Computed values

Q: What does mBEEF give for the (0001) surface of MgGa2 (space group P63/mmc) (13.6 Å film)?
A: The vacuum work function is 4.6 eV.

Task: estimate the r2SCAN result for monoclinic W$_{2}$Mo$_{8}$Cr (100) (space group C2/m) (22.9 Å thick film).
Answer: vacuum work function 4.3 eV

Q: What does LDA give for the (001) surface of AgNiO2 (space group C2/c) (9.9 Å film)?
A: The vacuum work function is 5.1 eV.

Task: estimate the PBEsol result for the (100) surface of CrRh3 (space group I4/mmm) (7.5 Å film).
Answer: vacuum work function 5.0 eV